- H-transfer step from adsorbed CCCH2O to the Cu(111) surface, CCCH2O* → CCCHO* + H*: harmonic transition-state theory on r2SCAN+rVV10//rev-vdW-DF2 (remark: the same calculation in rev-vdW-DF2 missed its lab check on barriers) base-10 logarithm of the forward reaction rate constant in s⁻¹ at 200 °C 3.4, base-10 logarithm of the forward reaction rate constant in s⁻¹ at 300 °C 5.2, base-10 logarithm of the forward reaction rate constant in s⁻¹ at 400 °C 6.4, common logarithm of the rate constant of the back reaction in s⁻¹ per site, at 300 °C and unit coverages 5.2
- Ti2AlC MAX phase in No. 194, (10-10) top surface, current in that plane and perpendicular to [-12-10], single crystal with fully diffuse surfaces: r2SCAN + a Boltzmann size-effect model (remark: not checked against measurements; its bulk resistivity comes from a calculation that missed its lab check) film resistivity ρ at t = 5 nm, T = 295 K 59.9 μΩ cm, film resistivity ρ at t = 10 nm, T = 295 K 48.0 μΩ cm, film resistivity ρ at t = 20 nm, T = 295 K 40.6 μΩ cm
- decomposition of adsorbed Al(C₂H₅)Cl₂ to adsorbed AlCl₂ and adsorbed C₂H₅ on Al/Ni-terminated NiAl(110): harmonic transition-state theory on RPBE//rev-vdW-DF2 base-10 logarithm of the forward reaction rate constant in s⁻¹ at 200 °C 4.7, base-10 logarithm of the forward reaction rate constant in s⁻¹ at 300 °C 6.0, base-10 logarithm of the forward reaction rate constant in s⁻¹ at 400 °C 6.9, common logarithm of the rate constant of the back reaction in s⁻¹ per site, at 300 °C and unit coverages 9.2, log10 of the reaction probability per incident gas molecule at 300 °C -6.7
- reaction Rh(acac)(cod)(g) + 11 O2(g) → Rh(s) + 11 CO2(g) + 2 CO(g) + 19/2 H2(g), acac: acetylacetonate, cod: 1,5-cyclooctadiene: ωB97M(2) with measured sublimation enthalpies (remark: the same calculation in ωB97M-V missed its lab check) ΔH_rxn(298 K) -43.23 eV
- gaseous In(NMe2), name: (dimethylamido)indium: ωB97M-V without VV10//ωB97X-D3(BJ) net dipole moment 0.34 D
- one Pd atom on free-standing pristine monolayer h-BN, at 6% biaxial tension, where it lands: r2SCAN+rVV10 q_Bader(Pd) 0.08 e, local magnetic moment on the Pd atom from Hirshfeld partitioning 0.00 μB, total magnetic moment 0 μB, shortest Pd-N distance 2.07 Å
- atomic Cl adsorbed on Si-terminated C54-TiSi2(111) precovered with 7.3 Cl per nm², 1.36 nm² cell: rev-vdW-DF2 (remark: the surface itself rearranges; an adsorbed state may be short-lived; the layer has a lower arrangement that the search missed; may include a further rebuilding of the surface) Bader charge on the adsorbate (net) -0.71 e, adsorbate-induced work function change 0.01 eV, wavenumber of the stiffest harmonic adsorbate mode 321 cm-1
- RuAl in No. 221, chlorine trapped by the ruthenium vacancy: PBEsol on rescaled r2SCAN geometries (remark: not checked against measurements) log10 of the vacancy-to-host-atom ratio at which half of the chlorine is trapped at 100 °C -49.9, log10 of the vacancy-to-host-atom ratio at which half of the chlorine is trapped at 400 °C -28.5, log10 of the vacancy-to-host-atom ratio at which half of the chlorine is trapped at 800 °C -18.6